First-principles data

single Mo_Al defect 5.7 Å beneath the Al-terminated NiAl(100) surface / rev-vdW-DF2 / z(Mo) − z(top atoms of clean surface) -5.71 Å / displacement Δr of Mo from its nominal lattice site 0.02 Å / nearest-neighbor Mo–Ni distance 2.51 Å / nearest-neighbor Mo–Al distance 2.87 Å / partial charge on Mo from Bader analysis 0.38 e / maximum host-atom displacement 0.06 Å